Calculated properties

r2SCAN on r2SCAN+rVV10 geometries predicts that an O atom (bonded to H and O, and to Hf of the surface; donating an H bond to F; one of 2 alike) of intact adsorbed H2O2 on amorphous HfO2 with 6.7 F per nm² (coverage 0.84 per nm²) (remark: one small patch, and a learned potential made the glass; the surface is metastable, as it has a lower form; a bond of the surface opens) has a net Bader charge of the oxygen atom in the ground state of -0.70 e and a max–min spread in initial-state O 1s chemical shifts among like atoms of 0.23 eV.

r2SCAN ΔSCF on r2SCAN+rVV10 geometries gives a C atom (in C9H17N2Zr; bonded to H, 2 C and Zr; one of 5 alike) of the adsorbed product of the step ZrCp(NMe2)3 → Zr(C5H5)(NMe2)2* + NMe2* on bare TiN (100) substrate (adsorbed at an areal density of 0.86/nm²) (remark: not checked against measurements; the program warned about the relaxation's electronic state; the product may have lower forms) a core-level C 1s binding-energy shift (relative to C bonded to H, 2 C and Zr in gaseous ZrCp(NMe2)3, after adding the adsorbate-free surface's work function) of -1.89 eV, an initial-state part of the C 1s shift (relative to C bonded to H, 2 C and Zr in gaseous ZrCp(NMe2)3, after adding the adsorbate-free surface's work function) of 0.38 eV and a final-state (screening) part of the C 1s shift (relative to C bonded to H, 2 C and Zr in gaseous ZrCp(NMe2)3, after adding the adsorbate-free surface's work function) of -2.27 eV.

RPBE//r2SCAN+rVV10 predicts that the reaction AlCl3(py)* + 3 H* (on O) → Al vacancy holding 3 H + AlCl3(py)(g) (py = pyridine) at a top Al atom (originally bonded to 3 O) on clean amorphous Al<sub>2</sub>O<sub>3</sub> surface (1.11 nm^2 surface supercell) (remark: not checked against measurements; a state may be metastable; one patch of a glass that a learned potential made) has a ΔE<sub>des</sub> of the etch product of 1.01 eV.

RPBE ΔSCF on r2SCAN+rVV10 geometries gives a surface Ru atom (bonded to 9 Ru, and to Cl and Hf of the adsorbate; level with the adsorbate-free surface's top heavy atom) beside intact adsorbed HfCp2Cl2 on pristine ruthenium (0001) substrate (adsorbed at an areal density of 0.99/nm²) (remark: its lab check passed, but had no case like this; partly dissociated, with a bond stretched by over 18%) a Ru 3d5/2 binding energy (referenced to the Fermi level, calibrated to one measured line) of 279.80 eV and a Ru 3d5/2 core-level shift with respect to the substrate line of -0.20 eV.

ωB97M-V//r2SCAN+rVV10 with a CCSD(T) cluster correction gives the etch step (*N)2(*NH)SiF + HF(g) + iPrOH(g) → (*N)2SiF2···*NH2 + CH3(CH(CH3)(OH))(g) (HF adding across the Si-N back bond (to *NH), with iPrOH as the proton's relay) on β-Si3N4(0001) with 6.0 NH2 and 6.0 NH per nm² (1.50 nm² cell) (remark: not checked against measurements) a ΔE<sub>co</sub>-ads of the two molecules prior to reaction (negative means binding) of -1.26 eV, a reaction energy ΔE = E(separated products) − E(separated reactants) of 0.28 eV, a ΔE from separated reactants to adsorbed products, prior to desorption of -0.43 eV and a desorption energy of the volatile product of 0.71 eV.

ωB97M-V/SMD//B3LYP-D4 with no outer waters predicts that [Rh(C<sub>2</sub>O<sub>4</sub>)(H<sub>2</sub>O)<sub>4</sub>]⁺ dissolved in water (octahedral, singlet, ligand bound by 2 carboxyl O; ligand, in any protonation state: oxalate) has a Rh–O(carboxy) WBI of 0.47, a minimum rhodium–water Wiberg bond index of 0.29 and a largest Rh–water Wiberg bond order of 0.35.

rev-vdW-DF2 predicts that Pt in place of one Ni atom 0.1 Å below the Ni/Si-terminated NiSi(010) surface (axes b < a < c) has a z(Pt) − z(top atoms of clean surface) of 0.08 Å, an off-site relaxation distance of platinum of 0.18 Å, a shortest d(Pt–Si) of 2.36 Å, a shortest d(Pt–Ni) of 2.70 Å, a net Bader charge of Pt of -1.14 e and a maximum host-atom displacement of 0.21 Å.

hybrid DFT (HSE06) predicts that the S<sub>Si</sub>–Se<sub>Si</sub> pair in diamond cubic silicon (charge +1, spin 1/2, about C3v symmetry, nucleus: Si with 4 Si at 2.35 to 2.37 Å, 3.79 Å from the atom with the most spin, mean of 6 alike) (remark: probably depends on the cell's size; sensitive to the k-mesh) has a site spin magnetisation (Voronoi-cell integration) of 0.009 electrons, an integrated s spin density inside the atomic PAW sphere of 0.001 electrons, an atomic p spin population ρ<sub>p</sub> (PAW sphere) of 0.001 electrons and an integrated d spin density inside the atomic PAW sphere of 0.001 electrons.

DFT (r2SCAN) predicts that a Zn atom (bonded to 4 O; 3.79 Å from the defect) at an O vacancy (charge 0; the missing O was bonded to 2 Ga and 1 Zn; nearest metals Ga at 1.7 Å, Ga at 1.7 Å, Zn at 2.8 Å, Ga at 3.2 Å and Ga at 3.3 Å) in a-InGaZnO (In:Ga:Zn = 1:3:2) (remark: not checked against measurements; a learned potential made the glass; with the core hole its sign may differ) has a Zn 1s binding energy shift without final-state effects, relative to the Zn average in the defect-free film of 0.64 eV and an initial-state ΔBE(Zn 1s) vs. the same atom without the defect of 0.29 eV.

transition-state theory with Eckart tunneling on ωB97M-V//ωB97X-D3(BJ) predicts that the gas-phase reaction Si(OCH3)3(CH2CH2CH3) + Si(OH)(OSiH3)3 → Si(OH)(OCH3)2(CH2CH2CH3) + Si(OCH3)(OSiH3)3 (second reactant: a molecular model of a lone silanol; surface modeled: silica) (remark: not checked against measurements; one step's saddle wasn't found in DFT) has a log₁₀[k<sub>∞</sub>(100 °C)/(cm³ molec⁻¹ s⁻¹)] of -27.9, a log₁₀[k<sub>∞</sub>(200 °C)/(cm³ molec⁻¹ s⁻¹)] of -26.0, a log₁₀[k<sub>∞</sub>(300 °C)/(cm³ molec⁻¹ s⁻¹)] of -24.7 and a log₁₀[k<sub>∞</sub>(400 °C)/(cm³ molec⁻¹ s⁻¹)] of -23.8.

PBEsol (partly with r2SCAN force constants) + T-matrix gives interstitial Co in cubic BAs (F-43m) (charge +1, 2 unpaired electrons) (remark: not checked against measurements; leaves out scattering by the defect's spin or reorientation; from a small supercell, whose images affect the defect strongly) a lowest phonon scattering resonance frequency (sharp or broad) from phase-shift analysis of 4.0 THz.

DFT (r2SCAN) gives an O atom (bonded to 3 In and 1 Ga; 3.64 Å from the defect) at interstitial H (charge -1; as H on metal; nearest metals In at 2.0 Å, In at 2.1 Å, In at 2.1 Å, In at 2.4 Å and In at 4.0 Å) in indium gallium oxide (amorphous, 3 In per 1 Ga) (remark: such values missed their lab check; a learned potential made the glass; usually not the lowest form at this charge) a ¹⁷O quadrupole coupling constant (C_Q) of -2.03 MHz and an asymmetry parameter η of the electric field gradient tensor of 0.69.

rev-vdW-DF2//r2SCAN+rVV10 predicts that the removal of one surface atom as InF3(g) on F-substituted bixbyite In<sub>2</sub>O<sub>3</sub>(111) (initially bare, 5.1 O nm⁻² replaced, 2 F for each) (1.78 nm^2 surface supercell) (remark: not checked against measurements; a rebuilt layer, which a real surface needn't reach; an upper bound) has an energy of removal at the most favourable site found, using surface ligands where any are needed of 4.08 eV.

harmonic transition-state theory on RPBE//rev-vdW-DF2 gives *AlH(CH<sub>3</sub>)Cl → *AlH(CH<sub>3</sub>) + *Cl on NiAl(100) (Al-terminated) a 200 °C forward rate constant, log10(k/s⁻¹) of 11.5, a 300 °C forward rate constant, log10(k/s⁻¹) of 11.8, a 400 °C forward rate constant, log10(k/s⁻¹) of 12.0, a log10 of the reverse rate coefficient in s⁻¹ per surface site at 300 °C, for unit coverages of the reacting species of 8.2 and a log10 of the reactive uptake coefficient per gas-surface collision at T = 300 °C of 0.0.

optB86b-vdW gives a bilayer of PtSSe (Se-Pt-S from the bottom) on GaS sliding from AbbA BaC to AbbA CbA stacking (stacking listed bottom to top, anions in uppercase, layers strained to a common in-plane lattice constant) (remark: not checked against measurements) a lattice const. of 3.608 Å, a change in electrostatic potential difference across the slab (vacuum above minus vacuum below) of -63.9 mV and a switchable vertical polarization in 2D (half the absolute difference in areal dipole density between the two states) of 0.283 pC/m.

hybrid DFT (HSE06) gives the Vac<sub>Ge</sub>–F<sub>i</sub> pair in diamond-cubic germanium (#227) (total magnetic moment 2 μB for q = -1 and 1 μB for q = -2) (remark: the spin is unsure; a lower electronic state was found; from an extrapolated curve; such values missed their lab check) a Franck–Condon shift d<sub>FC</sub> in charge state -2, from the geometry of charge state -1 of 0.18 eV and an electron–phonon coupling strength (Huang–Rhys factor) in charge state -2, from the geometry of charge state -1 of 17.

DD-PBE0 on HSE06 geometries gives interstitial H next to interstitial H in alpha-quartz GeO2 (P3121) (charge +1, spin 1/2, about C1 symmetry, nucleus: O with 2 Ge at 1.75 to 1.79 Å, 1.79 Å from the atom with the most spin) (remark: this charge is never the stable one) an isotropic ¹⁷O HFCC of -64.5 MHz, an anisotropic part b of the ¹⁷O hyperfine interaction (A∥ = a<sub>iso</sub> + 2b) of -33.5 MHz, a ¹⁷O quadrupole coupling constant of 6.40 MHz and a site spin magnetisation (Voronoi-cell integration) of 0.187 electrons.

DFT (PBEsol) predicts that the band of the Si-O stretch of OH bonded to Si (mixed with the bend of OH bonded to Si; motion of the slab's own bonds; the higher in wavenumber of 2 such; one mode per cell) at the reacting site after the step O-H* + O-SiMe2(NMe2)* → (O)2SiMe2* + HNMe2 (earlier: SiMe2(NMe2)2 binds at O-H and loses NMe2 as HNMe2) on amorphous SiO<sub>2</sub> surface carrying 4.1 × 10¹⁴ OH/cm² (supercell cross-section 1.5 nm²) (remark: not checked against measurements; one small patch, and a learned potential made the glass; the product may have lower forms) has an infrared intensity I<sub>⊥</sub> (per cell, field perpendicular to the surface plane) of 22 km/mol.

rev-vdW-DF2 predicts that CH<sub>3</sub>CHI(ads) on CH<sub>2</sub>CHCH<sub>2</sub>-precovered Rh(111) with a CH<sub>2</sub>CHCH<sub>2</sub> areal density of 3.0 × 10^14 cm⁻² (cell cross-section 1.01 nm^2) (remark: this method missed its lab check on clean surfaces; the layer rearranges into a higher form than its reference, and a lower one may exist; an adsorbed state may be short-lived) has a formation energy referenced to gas-phase CH<sub>4</sub>, HI and H<sub>2</sub> of 1.03 eV.

DD-PBE0 on HSE06 geometries predicts that the Ga<sub>As</sub>–Vac<sub>As</sub> pair in cubic gallium(III) arsenide (charge +2, spin 1/2, about Cs symmetry, nucleus: As with 4 Ga at 2.39 to 2.47 Å, 3.98 Å from the atom with the most spin, mean of 2 alike) (remark: probably depends on the cell's size) has an eQV_zz/h at the ⁷⁵As nucleus of 36.8 MHz and a site spin magnetisation (Voronoi-cell integration) of 0.015 electrons.

HSE06 on r2SCAN geometries gives a Ga atom (bonded to 4 O at 1.85 to 1.91 Å) in amorphous In-Ga oxide (In:Ga = 1:5) (defect-free, quenched sample 5) (remark: such values missed their lab check; a learned potential made the glass) a ⁷¹Ga C_Q of 20.1 MHz.

DFT (r2SCAN) predicts that an excess sulfur atom in a-Ti<sub>37</sub>Al<sub>27</sub>C<sub>36</sub> (averaged over the simulated samples) (remark: not checked against measurements; a site's energy may be too low, if the glass itself settled; a cell of the glass isn't fully settled; a most stable site has a host atom moved to another place, and a lower one may have been missed; the glass itself settled at a site, which makes this unsure; a learned potential made the glass) has a zero-point correction to the solution energy at the most stable site (from triplet S2 gas) of 0.03 eV.

r2SCAN-D4/SMD//B3LYP-D4 gives the reaction of Si(CH<sub>3</sub>)<sub>2</sub>(OSiH<sub>3</sub>)(CH<sub>2</sub>CH<sub>3</sub>) with H<sub>2</sub>O in water to give Si(OH)(CH<sub>3</sub>)<sub>2</sub>(CH<sub>2</sub>CH<sub>3</sub>) and SiH<sub>3</sub>(OH) (1 molar in pure water, molecules treated as undissociated, explicit solvent omitted) (remark: checked against only a few measurements) a reaction Gibbs energy Δ<sub>r</sub>G at 25 °C of 7.6 kJ mol⁻¹.

r2SCAN on HSE06 geometries predicts that the Y<sub>La</sub>–Y<sub>La</sub> pair in hexagonal lanthana (#164) (charge -1, spin 1/2, about C1 symmetry, nucleus: La with 7 O at 2.35 to 2.89 Å, with the most spin) (remark: the defect's images may have set the spin's place) has a site spin magnetisation (Voronoi-cell integration) of 0.101 electrons.